Simulation summary

Calculations on Ba3Ge2Si2Te [Cm] with DFT (r2SCAN) yield an electronic part of the relative permittivity at the r²SCAN level of 8.98.
Calculations on RbKSi2 [I41/acd] with DFT (r2SCAN) yield an electronic part of the relative permittivity at the r²SCAN level of 5.95.
Calculations on MgIn2SnN4 [I-4] with DFT (r2SCAN) yield an electronic part of the relative permittivity at the r²SCAN level of 7.00.
Calculations on Rb2TiO3 [Cmce] with DFT (r2SCAN) yield an electronic part of the relative permittivity at the r²SCAN level of 2.85.
With DFT (r2SCAN), we obtain for Zn3BeTe4 [P63mc] an electronic part of the relative permittivity at the r²SCAN level of 7.47.
With DFT (r2SCAN), we obtain for SrNb3F9 [P-1] an electronic part of the relative permittivity at the r²SCAN level of 3.04.
With DFT (r2SCAN), we obtain for Cs5As3O10 [C2/c] an electronic part of the relative permittivity at the r²SCAN level of 2.77.
With DFT (r2SCAN), we obtain for AgCu2TaSe4 [P-42m] an electronic part of the relative permittivity at the r²SCAN level of 6.68.
Calculations on Cd2AlTaO6 [R-3] with DFT (r2SCAN) yield an electronic part of the relative permittivity at the r²SCAN level of 4.64.
Calculations on KBTeO5 [Pna21] with DFT (r2SCAN) yield an electronic part of the relative permittivity at the r²SCAN level of 3.22.
Calculations on CaSn(PO4)2 [C2/m] with DFT (r2SCAN) yield an electronic part of the relative permittivity at the r²SCAN level of 2.83.
Calculations on (AsH3)(H2S)3(As4S4)4 [P1] with DFT (r2SCAN) yield an electronic part of the relative permittivity at the r²SCAN level of 5.03.
With DFT (r2SCAN), we obtain for Lu2O2Te [Amm2] an electronic part of the relative permittivity at the r²SCAN level of 5.83.
With DFT (r2SCAN), we obtain for Li3CdSbO5 [P-1] an electronic part of the relative permittivity at the r²SCAN level of 3.68.
Calculations on InGaAl2O6 [C2/c] with DFT (r2SCAN) yield an electronic part of the relative permittivity at the r²SCAN level of 3.34.
Calculations on GaSb3O6(PO4)2 [R-3m] with DFT (r2SCAN) yield an electronic part of the relative permittivity at the r²SCAN level of 3.21.
With DFT (r2SCAN), we obtain for BiZn7O3F13 [P21/m] an electronic part of the relative permittivity at the r²SCAN level of 3.12.
With DFT (r2SCAN), we obtain for Pb9TiO11 [P4] an electronic part of the relative permittivity at the r²SCAN level of 6.16.
Calculations on SnGe2Si [I-42d] with DFT (r2SCAN) yield an electronic part of the relative permittivity at the r²SCAN level of 16.19.
With DFT (r2SCAN), we obtain for HgZnGa3As3Se2 [P1] an electronic part of the relative permittivity at the r²SCAN level of 9.98.
With DFT (r2SCAN), we obtain for Li2CaO2 [P-3m1] an electronic part of the relative permittivity at the r²SCAN level of 3.13.
With DFT (r2SCAN), we obtain for CsNbOF4 [C2] an electronic part of the relative permittivity at the r²SCAN level of 2.54.
Calculations on Hg5Cd12GeSe6S12 [Cm] with DFT (r2SCAN) yield an electronic part of the relative permittivity at the r²SCAN level of 6.75.
With DFT (r2SCAN), we obtain for In4Al5As9 [I-4m2] an electronic part of the relative permittivity at the r²SCAN level of 9.65.